Simulation summary

## H/Si(111) at a coverage of one H on each first-layer Si, reaction Si-H* + AlMe3 → Si-AlMe2* + CH4 (ligand exchange on a hydrogen-ended surface), computational cell spanning 1.15 nm^2
HSE06-D3(BJ)//r2SCAN+rVV10 results
remark: not checked against measurements
energy barrier relative to the adsorbed reactants: 1.03 eV
ETS relative to the separated reactants: 0.48 eV
ΔE‡_rev (adsorbed products → TS): 1.52 eV
maximum rise in energy from any state to a later one on the full reaction and desorption profile: 1.03 eV

## α-cristobalite SiO2(101) with 4.9 Si-CH3 per nm², etch step (*O)3Si(CH3) + H2O(g) → (*O)3Si(OH) + CH4(g) (H2O replacing CH3), lateral cell size: 1.63 nm²
HSE06-D3(BJ)//r2SCAN+rVV10 with a CCSD(T) cluster correction results
remark: r2SCAN+rVV10 missed its lab check on barriers
activation barrier relative to the adsorbed reactants: 2.54 eV
barrier height relative to the separated reactants: 2.24 eV
ΔE‡_rev (adsorbed products → TS): 3.52 eV
largest forward energy span between any two states of the reaction profile, including desorption: 2.54 eV